Computed values

| crystal | space group | system | method | remark | result |
|---|---|---|---|---|---|
| MgZnSe2 | Pna21, No. 33 | Mg-on-Zn antisite defect, in the growth regime where the defect forms most readily | r²SCAN+rVV10 with HSE06 band edges | - | defect formation energy at the valence band maximum (q = 0) 0.01 eV |
| diamond-cubic Ge | Fd-3m | C on Ge's site next to interstitial O | hybrid DFT (HSE06) | shallow levels aren't counted | energetically favoured charge state throughout the gap 0 e |